## ML ZrSe₃ in contact with ZrSiTe
r2SCAN+rVV10 with HSE06 band edges results
remark: this method failed a lab check: a barrier's change between two contacts, against spectra
n-type Schottky barrier height: 0.420 eV
p-type Schottky barrier height: 0.804 eV

## Ni (001)–HfO₂ (101) (tetragonal zirconia structure) interface
r2SCAN+rVV10 results
film–substrate separation: 1.55 angstrom

## film of HfRe on ZrO₂
r²SCAN results
remark: a learned potential made the glass
Φm of the separated electrode: 3.62 eV
work of adhesion Wad for rigid separation: 4.24 J m⁻²

## tetragonal CuAlTe₂ (110) grown on trigonal Ge₃N₄ (101̄0)
r2SCAN+rVV10 results
work of interfacial separation: 1.63 J m⁻²
shortest interatomic distance across the interface: 1.78 angstrom
interface dipole: -0.648 eV

## monoclinic Ag₂ZnSiO₄ (010) grown on tetragonal SrO₂ (001)
r2SCAN+rVV10 results
work of interfacial separation: 0.755 J m⁻²
shortest interatomic distance across the interface: 2.08 angstrom
interface dipole: 1.22 eV

## monoclinic Ca₃WO₆ (010)/cubic Si (110) heterointerface, fit 2
r2SCAN+rVV10 with HSE06 band edges results
hole barrier from Ca₃WO₆ into Si: -3.10 eV
electron barrier from Si into Ca₃WO₆: 0.404 eV

## Au (001)–BaO (110) (rock salt structure) interface
r2SCAN+rVV10 results
remark: this method failed a lab check: a work of adhesion's change between two substrates
work of separation (WoS): 1.04 J m⁻²
work of adhesion Wad (at most 2γ_metal): 1.04 J m⁻²
equilibrium contact angle: 104 deg

## film of Ir₃Ba on HfO₂
r²SCAN results
remark: a learned potential made the glass
Φm of the separated electrode: 2.37 eV
work of adhesion Wad for rigid separation: 2.14 J m⁻²

## hexagonal Nb₂GaC (0001) grown on cubic InSb (111)B, fit 3
r2SCAN+rVV10 results
remark: this method failed a lab check: work of separation
work of interfacial separation: 3.39 J m⁻²

## tetragonal GeO₂ (110)/orthorhombic BaPbO₃ (100) heterointerface
r2SCAN+rVV10 with HSE06 band edges results
hole barrier from GeO₂ into BaPbO₃: -0.627 eV
electron barrier from BaPbO₃ into GeO₂: 2.60 eV

## cubic LuRh₂ (110) grown on rhombohedral GeTe (112̄0)
r2SCAN+rVV10 results
remark: this method failed a lab check: work of separation
work of interfacial separation: 2.53 J m⁻²

## hexagonal AlN (0001)A grown on hexagonal WS₂ (0001)
r2SCAN+rVV10 results
work of interfacial separation: 0.725 J m⁻²
shortest interatomic distance across the interface: 2.57 angstrom
interface dipole: 0.242 eV